{"formula": "Mg2CdZnS4", "sg": "Cm, monoclinic", "xc": "GGA-PBEsol", "lowest optical phonon at the zone centre (negative if imaginary) [cm⁻¹]": 54.85}
{"formula": "HfVO4", "sg": "P-42_1m, tetragonal", "xc": "GGA-PBE", "energy of formation [eV per atom]": -2.9}
{"formula": "IrPtO4", "sg": "P-3m1", "xc": "r2SCAN+rVV10", "volume [Å³ per atom]": 11}
{"formula": "NaIO2F2", "sg": "Cmcm, orthorhombic", "case": "(010) plane strained biaxially by +2.4%, remaining dimensions unchanged", "xc": "HSE06@PBE", "computed band gap [eV]": 5.9}
{"formula": "ZrSnSi2O8", "sg": "Immm, orthorhombic", "case": "under biaxial strain of -4.5% in the (001) plane", "xc": "r²SCAN", "remark": "doubtful: it includes the strain energy of another functional's geometry", "energy relative to the unstrained cell [meV/atom]": 105.2}
{"formula": "CoPdNi", "sg": "P3m1, trigonal", "xc": "PW91", "density of states within about 0.2 eV of the Fermi level [states/eV per atom]": 1.187, "mean Fermi velocity [10⁵ m/s]": 3.097, "spin polarisation near the Fermi level [%]": -71.39, "largest spin moment on one atom [μB]": 1.857}
{"formula": "RuCoPdNi", "sg": "Pmmm", "case": "+3% biaxial strain in the (001) plane", "xc": "GGA-PBEsol", "density of states within about 0.2 eV of the Fermi level [states/eV per atom]": 1.452, "spin polarisation near the Fermi level [%]": -26.98, "largest spin moment on one atom [μB]": 1.905}
{"formula": "HfTa2Si6", "sg": "C222, orthorhombic", "xc": "LAK", "density of states within about 0.2 eV of the Fermi level [states/eV per atom]": 0.190}
{"formula": "InGa6AlN8", "sg": "Cm, monoclinic", "xc": "GGA-PBEsol", "hole mass (harmonic mean over directions) [m_e]": 0.530}
{"formula": "rock-salt MgS", "xc": "r2SCAN+D3(BJ)-ATM", "static permittivity": 14, "measured": "static permittivity 11 (rock salt)"}
{"formula": "PdNi", "sg": "R-3m", "case": "-1.5% biaxial strain in the (0001) plane", "xc": "GGA-PBE", "density of states at the Fermi level [states/eV per atom]": 1.669, "mean Fermi velocity [10⁵ m/s]": 2.933, "spin polarisation near the Fermi level [%]": -81.34, "largest spin moment on one atom [μB]": 0.852, "energy relative to the unstrained cell [meV/atom]": 6.482, "mean in-plane stress, positive in tension [GPa]": -5.353}
{"formula": "SnGeO4", "sg": "P2_1/c, monoclinic", "case": "(100) plane strained biaxially by +1.5%, remaining dimensions unchanged", "xc": "GGA-PBE", "remark": "doubtful", "energy relative to the unstrained cell [meV/atom]": 5.311}
{"formula": "ZrGeSi2O8", "sg": "P1, triclinic", "xc": "GGA-PBEsol", "density [g/cm³]": 2.807, "mean distance to the nearest neighbour [Å]": 1.677, "lattice constant a [Å]": 7.421, "lattice constant b [Å]": 7.456, "lattice constant c [Å]": 9.068}
{"formula": "BaAl2ZrO6", "sg": "P4/mmm", "xc": "SevenNet-0 (machine-learned potential)", "lowest optical phonon at the zone centre (negative if imaginary) [cm⁻¹]": -244.2}
{"formula": "AlB2N2P", "sg": "Amm2, orthorhombic", "xc": "rVV10", "computed band gap [eV]": 1.0}
{"formula": "Ca2ZrTiO6", "sg": "P4/mmm", "xc": "r²SCAN", "remark": "doubtful: it includes the strain energy of another functional's geometry", "energy of formation [eV per atom]": -3.4}
{"formula": "NiCuAl2", "sg": "P4/mmm, tetragonal", "case": "(001) plane strained biaxially by +2%, remaining dimensions unchanged", "xc": "GGA-PBE", "remark": "without LO-TO splitting", "top optical phonon [cm⁻¹]": 330}
{"formula": "PbHfO2S", "sg": "P4/mmm, tetragonal", "case": "at a pressure of 3 GPa", "xc": "GGA-PBE", "shear modulus (Hill average) [GPa]": 65.27, "Young's modulus (Hill average) [GPa]": 167.9, "elastic constant C11 [GPa]": 329.3, "elastic constant C12 [GPa]": 110.6, "elastic constant C13 [GPa]": 40.39}
{"formula": "Cs2CuF4", "sg": "I4/mmm, tetragonal", "xc": "LDA", "density of states within about 0.2 eV of the Fermi level [states/eV per atom]": 0.179, "spin polarisation near the Fermi level [%]": -57.17, "largest spin moment on one atom [μB]": 0.660}
{"formula": "Ba2TiSnO6", "sg": "P4/mmm, tetragonal", "case": "under biaxial strain of +3% in the (001) plane", "xc": "r²SCAN", "computed band gap [eV]": 2.1}
{"formula": "BiSb3Se4Te2", "sg": "Pm, monoclinic", "case": "under biaxial strain of +2.4% in the (001) plane", "xc": "r2SCAN+D3(BJ)", "energy relative to the unstrained cell [meV/atom]": 7.462, "mean in-plane stress, positive in tension [GPa]": 1.627}
{"formula": "rock-salt LaAs", "sg": "Fm-3m, cubic", "xc": "revPBE+D3(BJ)", "computed band gap [eV]": 0.0}
{"formula": "InGa3TeSe3", "sg": "P3m1", "case": "+3.6% shear strain between [1-100] and [11-20]", "xc": "PBE+D3(BJ)", "remark": "without LO-TO splitting", "top optical phonon [cm⁻¹]": 289}
{"formula": "39R-SiC", "sg": "R3m", "case": "+3% biaxial strain in the (0001) plane", "xc": "vdW-DF-cx", "computed band gap [eV]": 1.6, "measured": "unstrained SiC (6H): band gap 3.0 eV (approximate value)"}
{"formula": "FePtNi6", "sg": "Pmm2, orthorhombic", "xc": "MACE-MPA-0 (machine-learned potential)", "shear modulus (Hill average) [GPa]": 81.40, "Young's modulus (Hill average) [GPa]": 215.8, "Poisson's ratio (Hill average)": 0.326, "longitudinal speed of sound in a polycrystal [km/s]": 5.426, "transverse speed of sound in a polycrystal [km/s]": 2.760, "elastic Debye temperature [K]": 405.4}
{"formula": "TaMoO4", "sg": "P2_1/c, monoclinic", "case": "shear strain of +3.38% between the [001] and [010] directions", "xc": "GGA-PBE", "computed band gap [eV]": 0.0}
{"formula": "TiVSi2", "sg": "Cmmm, orthorhombic", "xc": "GGA-PBE", "lattice constant a [Å]": 3.473, "lattice constant b [Å]": 4.267, "lattice constant c [Å]": 7.459, "density [g/cm³]": 4.656, "mean distance to the nearest neighbour [Å]": 2.522, "shortest distance from Ti to its first shell of neighbours [Å]": 2.601}
{"formula": "In3GaAs4", "sg": "Pmm2, orthorhombic", "case": "under biaxial strain of +2% in the (001) plane", "xc": "GGA-PBEsol", "energy relative to the unstrained cell [meV/atom]": 4.538, "mean in-plane stress, positive in tension [GPa]": 1.442}
{"formula": "PdPtTe4O10", "sg": "P-1, triclinic", "xc": "rVV10", "remark": "doubtful", "hole mass (harmonic mean over directions) [m_e]": 2.396}
{"formula": "LiCuHf4S8", "sg": "F-43m, cubic", "xc": "GGA-PBEsol", "density of states within about 0.4 eV of the Fermi level [states/eV per atom]": 0.336}
{"formula": "La2AlNiO6", "sg": "P4/mmm, tetragonal", "xc": "GGA-PBEsol", "remark": "doubtful", "largest spin moment on one atom [μB]": 0.157}
{"formula": "Nb2Ru3Co3", "sg": "P-4m2", "xc": "PET-OMat-S (machine-learned potential)", "elastic constant C44 [GPa]": 145.0, "Poisson's ratio (Hill average)": 0.306, "longitudinal speed of sound in a polycrystal [km/s]": 5.967, "transverse speed of sound in a polycrystal [km/s]": 3.153, "elastic Debye temperature [K]": 440.0}